Calculated properties

We ran r2SCAN + Landauer transport on the Σ27 (552)[1-10] symmetric tilt grain boundary in bcc Nb (remark: this method missed its lab check; may not be converged) and found that its specific resistance is 0.643 fΩ m², its mean electron reflection probability is 54.6 % and its Landauer conductance per area is 0.8485 ×10¹⁵ S/m². We ran PBEsol with spin–orbit coupling + Landauer transport on the fcc Ir(111) / Ir2Si-terminated MnP-type IrSi(101) junction (layers bottom-up, 12:3 surface cells, max. strain 1.8%, close-packed directions parallel) (remark: the same calculation in r2SCAN missed its lab check on sharp joins of pure metals; an idealized interface; may not be converged) and found that its specific resistance is 5.51 fΩ m², its mean electron reflection probability (incident from the lower Ir) is 92.9 %, its mean electron reflection probability (incident from the upper IrSi) is 44.4 % and its Landauer conductance per area is 0.1246 ×10¹⁵ S/m². When the Σ83 (119)[1-10] symmetric tilt grain boundary in rock-salt HfN is calculated with PBEsol with spin–orbit coupling + Landauer transport (remark: the same calculation in r2SCAN missed its lab check on pure metals' clean boundaries; may depend on the cell's size), the specific resistance is 1.64 fΩ m², the mean electron reflection probability is 63.2 % and the Landauer conductance per area is 0.3852 ×10¹⁵ S/m². We ran PBEsol + Landauer transport on the Mo2N (fcc metal with ordered N in half of its octahedral holes)(001) / fcc Rh(111) junction (listed from the bottom up, matched at 5:15 surface cells, strained by up to 1.9%, each crystal's close-packed rows turned from the last one's by 4°) (remark: the same calculation in r2SCAN missed its lab check on sharp joins of pure metals; an idealized interface; may not be converged) and found that its specific resistance is 1.72 fΩ m², its mean electron reflection probability (incident from the lower Mo2N) is 53.1 %, its mean electron reflection probability (incident from the upper Rh) is 82.4 % and its Landauer conductance per area is 0.3933 ×10¹⁵ S/m².